First-principles data

compound, symmetry, system, method, remark, result
c-[C(C(C)(CH))CCC(CH3)(O)CHCH] adsorbed on Ru(10-11), -, -, rev-vdW-DF2, -, "Bader charge on the adsorbate (net) -2.02 e; adsorbate-induced work function change, one adsorbate per 1.59 nm² -0.50 eV; highest harmonic vibrational frequency of the adsorbate 3067 cm⁻¹"
neutral V atom interacting with a neutral Cs atom in vacuum, -, "lowest state identified, spin-unrestricted SCF", scalar-relativistic r2SCAN, -, net unpaired electron count at an internuclear distance of 0.3 Å 0.00; net unpaired electron count at an internuclear distance of 0.35 Å 2; net unpaired electron count at an internuclear distance of 0.4 Å 4; net unpaired electron count at an internuclear distance of 0.45 Å 2; net unpaired electron count at an internuclear distance of 0.5 Å 2; net unpaired electron count at an internuclear distance of 0.6 Å 2
Ga–O bond cleavage in Ga(OH)2(H2O)-OGa(OH)2(H2O) (a cluster model of Ga2O3) by aqueous NH2OH attacking through its O atom, -, "3 added explicit waters, c(etchant) = 1 mol/L, via initial addition of the new group to the metal", PBE0-D3(BJ)/SMD//B3LYP-D4, "this method missed its lab check; the change with temperature is unreliable; the metal has fewer neighbors than in many solids, so may react far more easily than its film; the metal may hold too few waters; ωB97M-V's barriers on metals are below measured ones; forms with a further bridge, which can be much lower, were left out", log10 of the Eyring rate constant per bond (s⁻¹) at 80 °C and 1 M etchant 6.8
"In-Ga-Zn oxide (amorphous, 3:1:1 metal atomic ratio)", -, "In atom (bonded to 5 O and 1 H; to 6 O without the defect; 2.03 Å from the defect) at interstitial H (charge -1; as H on metal; nearest metals In at 2.0 Å, In at 2.0 Å, In at 2.8 Å, In at 2.9 Å and In at 3.0 Å)", r²SCAN, "such values missed their lab check, which had only other elements; a learned potential made the glass; usually not the lowest form at this charge; includes a lasting rearrangement of the glass", C_Q (e²qQ/h) of ¹¹⁵In -167 MHz; quadrupole asymmetry parameter η 0.69
zinc-blende gallium monoarsenide, F-43m, "potassium incorporated on the gallium sublattice, 1×10²⁰ cm⁻³ defects in the -2 charge state, K displaced from the lattice site on relaxation, without phonon–carrier scattering", PBEsol (partly with r2SCAN force constants) + T-matrix and Boltzmann transport, "the same calculation in r2SCAN missed its lab check on dopants that give free carriers; the defect's scattering is probably a little low; from a small supercell, whose images affect the defect strongly; rough, as an atom is too loosely held to be harmonic", average inverse relaxation time for phonon-defect scattering at 0.5 THz (force-constant change ΔK only) 0.52 ns⁻¹; average inverse relaxation time for phonon-defect scattering at 1 THz (force-constant change ΔK only) 160 ns⁻¹; average inverse relaxation time for phonon-defect scattering at 1.5 THz (force-constant change ΔK only) 90 ns⁻¹; average inverse relaxation time for phonon-defect scattering at 2 THz (force-constant change ΔK only) 90 ns⁻¹; average inverse relaxation time for phonon-defect scattering at 3 THz (force-constant change ΔK only) 75 ns⁻¹; average inverse relaxation time for phonon-defect scattering at 4 THz (force-constant change ΔK only) 120 ns⁻¹
β-trisilicon tetranitride, -, "pair made of a nitrogen vacancy and carbon incorporated on the nitrogen sublattice, energetically preferred configuration in each charge state", r²SCAN, the supercell may bias an open shell's anisotropy; not checked against measurements, "lowest principal elastic dipole moment at charge -1 and EF = Ev (positive sign: defect expands the lattice) -8.5 eV; intermediate principal value of the force dipole tensor (elastic dipole, positive for dilation of the crystal) in the -1 charge state, EF at the valence band top 3.7 eV; elastic dipole tensor, max. principal value (q = -1, EF at VBM, > 0 for expansion) 9.6 eV"
Sb3 Se1 Zr5, P63/mcm, r2SCAN-relaxed structure, r2SCAN+SOC, -, G/A (ballistic) across (0001) 0.427 ×10¹⁵ S/m²; G/A (ballistic) across (10-10) 0.291 ×10¹⁵ S/m²; G/A (ballistic) across (11-20) 0.294 ×10¹⁵ S/m²; G/A (ballistic) across (10-11) 0.388 ×10¹⁵ S/m²
clean W(110) surface after uptake of 4.7 Cl atoms/nm², -, "reaction Cl(g) → Cl(surface), 0.85 nm² supercell", r2SCAN+rVV10, this method missed its lab check, mean ΔE_rxn from zero up to this coverage -4.38 eV